Compound; Space group; Case; Functional; Remark; Result
bare (0001) face of ruthenium; -; "reaction C5H14NSi* + H2 → SiMe3(NMe2) + H* at a full inhibitor layer of (dimethylamino)trimethylsilane (bound by SiMe3(NMe2) → SiC5H14N* + ½ H2; 1.9 per nm²), 1.57 nm² cell, gas at 10 Pa"; transition-state theory on r2SCAN+rVV10; this method missed its lab check on layers' densities and losses; "kB T² d ln k_des/dT for the gaseous product at 250 °C 1.15 eV; log10(ν_des / s⁻¹) of the gaseous product at 250 °C 18.6; lg(k_des/s⁻¹) for gaseous product desorption, T = 250 °C 7.5"
ZnInGaO4; R3m; Nb on In's site, ordered model, charge +2, no free-carrier scattering, 1e20 defects/cm³; r2SCAN + T-matrix and Boltzmann transport; "this method missed its lab check on dopants that give free carriers; the defect's scattering is probably a little low; the change in the bonds probably reaches beyond the atoms calculated; the real, disordered material conducts heat much less well"; "mean defect-induced phonon scattering rate at 0.5 THz 0.024 ns⁻¹; mean defect-induced phonon scattering rate at 1 THz 0.31 ns⁻¹; mean defect-induced phonon scattering rate at 1.5 THz 2.1 ns⁻¹; mean defect-induced phonon scattering rate at 2 THz 52 ns⁻¹; mean defect-induced phonon scattering rate at 3 THz 60 ns⁻¹; mean defect-induced phonon scattering rate at 4 THz 74 ns⁻¹"